1. SnMoSe₄ in I4̄, no. 82: PET-OMAD-S (machine-learned potential) (remark: without LO-TO splitting) maximum zone-center phonon frequency (no LO-TO splitting) 325 cm⁻¹
2. B4 ZnO, at 2 GPa: HSE06@PBE theoretical band-gap energy 2.60 eV [experimental value: ZnO (wurtzite, P63mc) at ambient pressure: band gap 3.44 eV (low temperature)]